DFT results

crystal  case  method  remark  result
amorphous-phase In2O3  O atom (bonded to 4 In; 3.18 Å from the defect) at interstitial H (charge +1; as a hydroxyl; nearest metals In at 2.6 Å, In at 2.6 Å, In at 2.6 Å, In at 2.7 Å and In at 2.8 Å)  HSE06 on r2SCAN geometries  such values missed their lab check; a learned potential made the glass  quadrupole coupling C_Q of ¹⁷O 1.47 MHz
AlN(0001), with three F for every four top Al atoms, after adsorbing 2.0 HF per nm²  1.00 nm² cell  r2SCAN+rVV10  a rebuilt layer, which a real surface needn't reach; from a provisional projection; the polar slab has an unscreened field  mean F-Al ICOHP (added F bonded to 1 Al) -7.54 eV; mean F-Al bond order ICOBI (added F bonded to 1 Al) 0.59
initially bare Ge(100), with buckled dimers (p(2×2)), after adsorbing 7.8 I per nm²  1.28 nm² cell  r2SCAN+rVV10  a rebuilt layer, which a real surface needn't reach  mean Bader charge before the modification (lifted surface Ge bonded to 2 I of the added atoms) 0.03 e; mean Bader charge after the modification (lifted surface Ge bonded to 2 I of the added atoms) 0.47 e
a-In–Ga–Zn–O with cation ratio In:Ga:Zn = 1:1:2  O atom (bonded to 1 In, 1 Ga and 2 Zn at 1.85 to 2.31 Å), defect-free, quenched sample 8  LAK on r2SCAN geometries  such values missed their lab check; a learned potential made the glass  quadrupole coupling C_Q of ¹⁷O -3.20 MHz
gallium mononitride (GaN)  Rh_{i} defect, charge -1  DFT-r2SCAN  such values missed their lab check, which had only other elements  initial-state Ga 2p binding-energy shift from the perfect crystal (one atom 2.2 Å from the defect's centre) -0.12 eV; initial-state Ga 2p binding-energy shift from the perfect crystal (mean over 2 atoms 2.4 Å from the defect's centre) -0.60 eV; initial-state Ga 2p binding-energy shift from the perfect crystal (mean over 2 atoms 2.5 Å from the defect's centre) -0.69 eV; initial-state Ga 2p binding-energy shift from the perfect crystal (one atom 2.9 Å from the defect's centre) -0.47 eV; initial-state Ga 2p binding-energy shift from the perfect crystal (one atom 3.6 Å from the defect's centre) -0.61 eV; initial-state Ga 2p binding-energy shift from the perfect crystal (one atom 3.7 Å from the defect's centre) -0.59 eV
Si-O scission by OH⁻(aq) in SiF3-OGa(OH)2(H2O) (Ga silicate cluster)  3 further explicit waters, etchant at 1 mol/L, associative path  ωB97M-V/C-PCM//B3LYP-D4  this method missed its lab check; the change with temperature is unreliable; the vibrations don't confirm a saddle; the metal has fewer neighbors than in many solids, so may react far more easily than its film; the metal may hold too few waters; forms with a further bridge, which can be much lower, were left out  log10 of the Eyring rate per bond in s⁻¹ (80 °C, 1 mol/L of etchant) 7.9
(0001)-oriented α-Al2O3 with its surface hydroxylated to 15.3 bridging OH per nm²  surface O atom (bonded to 2 Al, and to Al of the adsorbate; accepting an H bond from O; level with the adsorbate-free surface's top heavy atom) beside the adsorbed product of the step O-AlH2(NEtMe2)* + H2O → O-AlH(OH)(NEtMe2)* + H2 (earlier: AlH3(NEtMe2) binds at O-H and loses H as H2), coverage 0.73 per nm²  PBEsol ΔSCF on r2SCAN+rVV10 geometries  its lab check passed, but had no case like this; the product may have lower forms  core-level O 1s binding energy (from the vacuum level of the adsorbate-free surface, calibrated to one measured line) 533.60 eV; core-level O 1s binding-energy shift (relative to the substrate's own line) -0.74 eV
second intermediate in the aqueous cleavage of the Si-O bond of Si(NH2)(OH)2-OSiH3 (a cluster model of silicon oxynitride) by HF with HCl  3 further explicit waters, etchant at 1 mol/L, its parts already together, associative path; at this point: adduct  ωB97M-V/SMD//B3LYP-D4  -  Si-O Wiberg bond order (bond to the leaving group) 0.44; intrinsic atomic orbital charge on the central Si 1.92 e; intrinsic atomic orbital charge on the leaving O -0.86 e; Si-F Wiberg bond order (new bond) 0.58